Pt₄U (#74)
functional: r²SCAN
formation energy per atom: -0.72 eV/atom

Ga₈ZnMg₁₅P₈N₃₂ (#1)
functional: r²SCANh
formation energy per atom: -0.97 eV/atom

AuCsI₂Cl (#139)
functional: r²SCAN+rVV10
formation energy per atom: -0.98 eV/atom

Ru₁₆TiBi₇O₄₈ (#162)
functional: r²SCAN
formation energy per atom: -1.23 eV/atom

La5Cu6 (Cmmm)
functional: r²SCAN
formation energy per atom: -0.15 eV/atom

WZr₃Ba₂F₂₀ (#1)
functional: r²SCAN
formation energy per atom: -3.83 eV/atom

Ba₈Zn₇PdC₈O₂₄F₁₆ (#174), spin polarization neglected
functional: r²SCAN
formation energy per atom: -2.51 eV/atom

Al₂CS (#115)
functional: r²SCAN+rVV10
formation energy per atom: -0.68 eV/atom

HoPr₂Si₂ (#127)
functional: r²SCAN
formation energy per atom: -0.76 eV/atom

W₂BaO₆ (#12)
functional: HSE06
formation energy per atom: -2.37 eV/atom

Bi₈Ga₁₅RhP₈ (#5)
functional: r²SCAN+rVV10
formation energy per atom: -0.17 eV/atom

AlRbH₂ (#63)
functional: r²SCAN+rVV10
formation energy per atom: -0.26 eV/atom

Cd₉Mg₁₅Te₈Se₁₆ (#1), spin polarization neglected
functional: HSEsol
formation energy per atom: -1.05 eV/atom

Li24Nb7WO32 (Cm)
functional: r²SCAN
formation energy per atom: -2.58 eV/atom

V4O9 (Pnma)
functional: r²SCAN+U
formation energy per atom: -2.37 eV/atom

CaLaMgNbO6 (Pc), no spin
functional: r²SCAN
formation energy per atom: -3.32 eV/atom